Simulation summary

Crystal, Symmetry, Theory, Result
TaW₂Mo, #47, DFT-r2SCAN, N(EF) 0.37 per eV per atom
ZnCr₅S₈, #119, DFT-r2SCAN, in-plane electron effective mass m*ab 2.2 m0; effective electron mass in the c direction 0.70 m0
ordered Ta₁.₅Nb₁.₅Ir, #25, DFT-r2SCAN, shear modulus 123 GPa; Young modulus 317 GPa; ν 0.29; theoretical density 14.7 g cm⁻³; bulk modulus under hydrostatic loading 247 GPa; universal elastic anisotropy index 0.50
Sc6Sb2P, P-62m, DFT-r2SCAN, "abs. cross section per particle volume (small sphere in water, 400–700 nm) 17 μm²/μm³; abs. cross section per particle volume (small sphere in water, 700–1350 nm) 5.8 μm²/μm³"
SrAu3Sc4O12, Im-3, DFT-r2SCAN, CIE L* 49; redness (a*) 0.00; CIELAB yellow-blue coordinate b* -8; C*ab 8
Sc₅Sb₂Te₂, #64, DFT-r2SCAN, maximum ρλ over the transport axes 33.6 ×10⁻¹⁶ Ω m²; spin polarisation of the current -3 %
SrYIrO₆, #163, DFT-HSE06, calculated Eg (direct) 0.45 eV
Tl2PbSnCl6, P21/c, r2SCAN+rVV10, calculated minimum vertical band gap in the presence of SOC 1.73 eV